Computed values

Within GW (G0W0@PBE), PbSiP₂ (R3m, no. 160) (+1.6% biaxial strain in the (0001) plane) is found to have a calculated lowest direct bandgap of 1.528 eV.
Within GW (G0W0@LDA), AlBN₂ (P3m1, no. 156) (+3% biaxial strain in the (0001) plane) is found to have a calculated lowest direct bandgap of 6.167 eV.
Within B3LYP, GaGeInO4 (R3m) is found to have a calculated lowest direct bandgap of 3.374 eV.
Sr₂ZrSnO₆ (Fm3̄m, no. 225) was studied in DFT-r2SCAN, where its calculated lowest direct bandgap equals 5.020 eV.
zinc-blende AlP (F4̄3m, no. 216) (on the lattice of GaP) was studied in PBE0@PBE, where its calculated lowest direct bandgap equals 5.204 eV. Experimentally, unstrained AlP (zincblende, F-43m) has a smallest direct gap of 3.62 eV (298 K).
Within GW (G0W0@PBEsol), cubic BaTiO₃ is found to have a calculated lowest direct bandgap of 3.270 eV. In experiments on it, the band gap is 3.41 eV (thermal gap from high-temperature equilibrium conductivity (above 600 C), conductivity minimum vs PO2).
SnO (Pmn2₁, no. 31) was studied in HSE06@PBE, where its calculated lowest direct bandgap equals 2.550 eV. Experiment gives SnO (P4/nmm) a smallest direct gap of 2.27 eV.
cubic Co₃O₄ was studied in revPBE, where its calculated lowest direct bandgap equals 0.291 eV.